DFT results

In2Al4N3Sb3 (P3m1) by MACE-MPA-0 (machine-learned potential) (remark: doubtful: it relaxed to a cell whose proportions differ from the given one's by over 8%) => elastic stiffness constant C$_{44}$ 19.79 GPa, ν$_{VRH}$ 0.378, longitudinal sound speed in the polycrystalline material 3.981 km s⁻¹, shear sound speed (polycrystalline) 1.762 km s⁻¹, elastic Debye temperature θ$_{D}$ 215.7 K
Cd$_{3}$Mg$_{2}$SeTe$_{4}$ (#119) by PET-OMat-S+D3(BJ) (machine-learned potential) => elastic stiffness constant C$_{44}$ 18.37 GPa, ν$_{VRH}$ 0.358, longitudinal sound speed in the polycrystalline material 3.396 km s⁻¹, shear sound speed (polycrystalline) 1.597 km s⁻¹, elastic Debye temperature θ$_{D}$ 167.8 K
Ba$_{2}$TaS$_{2}$Se$_{2}$ (#139) by PET-OMat-S (machine-learned potential) => elastic stiffness constant C$_{44}$ 19.43 GPa, ν$_{VRH}$ 0.283, longitudinal sound speed in the polycrystalline material 4.088 km s⁻¹, shear sound speed (polycrystalline) 2.249 km s⁻¹, elastic Debye temperature θ$_{D}$ 246.7 K
Ti$_{2}$NbGe$_{3}$ (#187) by MACE-MPA-0 (machine-learned potential) => elastic stiffness constant C$_{44}$ 93.06 GPa, ν$_{VRH}$ 0.373, longitudinal sound speed in the polycrystalline material 5.191 km s⁻¹, shear sound speed (polycrystalline) 2.338 km s⁻¹, elastic Debye temperature θ$_{D}$ 308.8 K
Sb2O2Se (I4/mmm) by PBEsol => elastic stiffness constant C$_{44}$ 2.75 GPa, ν$_{VRH}$ 0.392
Li$_{2}$BeGeSe$_{4}$ (#82) by PET-OMAD-S (machine-learned potential) => elastic stiffness constant C$_{44}$ 27.84 GPa, ν$_{VRH}$ 0.324, longitudinal sound speed in the polycrystalline material 3.914 km s⁻¹, shear sound speed (polycrystalline) 1.996 km s⁻¹, elastic Debye temperature θ$_{D}$ 240.3 K
In$_{3}$Al$_{5}$P$_{6}$As$_{2}$ (#160) by PET-MAD-S 1.6 (machine-learned potential) => elastic stiffness constant C$_{44}$ 33.41 GPa, ν$_{VRH}$ 0.273, Vickers hardness (empirical model) 5.724 GPa, longitudinal sound speed in the polycrystalline material 5.750 km s⁻¹, shear sound speed (polycrystalline) 3.211 km s⁻¹, elastic Debye temperature θ$_{D}$ 374.2 K
TiTaCuC (#160) by PET-MAD-S 1.6 (machine-learned potential) => elastic stiffness constant C$_{44}$ 44.59 GPa, ν$_{VRH}$ 0.331
Pd$_{2}$AuZn$_{6}$ (#189) by MACE-MPA-0 (machine-learned potential) => elastic stiffness constant C$_{44}$ 19.00 GPa, ν$_{VRH}$ 0.397, longitudinal sound speed in the polycrystalline material 3.680 km s⁻¹, shear sound speed (polycrystalline) 1.524 km s⁻¹, elastic Debye temperature θ$_{D}$ 206.4 K
Hf2AgIn (P4/mmm) by PET-OMat-S (machine-learned potential) => elastic stiffness constant C$_{44}$ 65.99 GPa, ν$_{VRH}$ 0.329, longitudinal sound speed in the polycrystalline material 3.701 km s⁻¹, shear sound speed (polycrystalline) 1.870 km s⁻¹, elastic Debye temperature θ$_{D}$ 227.8 K
NiGaF$_{6}$ (#148) by CHGNet 0.3.0 (machine-learned potential) => elastic stiffness constant C$_{44}$ 42.34 GPa, ν$_{VRH}$ 0.234, longitudinal sound speed in the polycrystalline material 4.318 km s⁻¹, shear sound speed (polycrystalline) 2.546 km s⁻¹, elastic Debye temperature θ$_{D}$ 363.0 K
Ba$_{3}$Zr$_{2}$SnO$_{9}$ (#164) by PET-OMAD-S (machine-learned potential) => elastic stiffness constant C$_{44}$ 95.88 GPa, ν$_{VRH}$ 0.252, longitudinal sound speed in the polycrystalline material 6.436 km s⁻¹, shear sound speed (polycrystalline) 3.709 km s⁻¹, elastic Debye temperature θ$_{D}$ 503.8 K
CoNi$_{3}$ (#166) by EAM (force field) => elastic stiffness constant C$_{44}$ 69.10 GPa, ν$_{VRH}$ 0.306, longitudinal sound speed in the polycrystalline material 5.671 km s⁻¹, shear sound speed (polycrystalline) 2.997 km s⁻¹, elastic Debye temperature θ$_{D}$ 449.0 K
CsHgInBr6 (P312) by PET-MAD-S 1.6 (machine-learned potential) => elastic stiffness constant C$_{44}$ 6.92 GPa, ν$_{VRH}$ 0.359, longitudinal sound speed in the polycrystalline material 2.403 km s⁻¹, shear sound speed (polycrystalline) 1.126 km s⁻¹, elastic Debye temperature θ$_{D}$ 110.4 K
YZrCu$_{2}$Sn$_{2}$ (#187) by PET-MAD-S 1.6 (machine-learned potential) => elastic stiffness constant C$_{44}$ 59.59 GPa, ν$_{VRH}$ 0.285, longitudinal sound speed in the polycrystalline material 4.411 km s⁻¹, shear sound speed (polycrystalline) 2.419 km s⁻¹, elastic Debye temperature θ$_{D}$ 293.8 K
Al$_{3}$B$_{2}$NAs$_{4}$ (#160) by MACE-MPA-0 (machine-learned potential) => elastic stiffness constant C$_{44}$ 35.72 GPa, ν$_{VRH}$ 0.314, Vickers hardness (empirical model) 5.234 GPa, longitudinal sound speed in the polycrystalline material 5.558 km s⁻¹, shear sound speed (polycrystalline) 2.895 km s⁻¹, elastic Debye temperature θ$_{D}$ 377.2 K